Crystal; Space group; System; Theory; Energy of substitution [eV]
rhombohedral KNaSr₂Cl₆; R3; Ba_K center, 1 out of 4; PET-OMat-S (machine-learned potential); -0.6
rhombohedral Al₄C₃; -; Mn_Al center (site 2 of 2), 1 out of 16; GAM; 0.6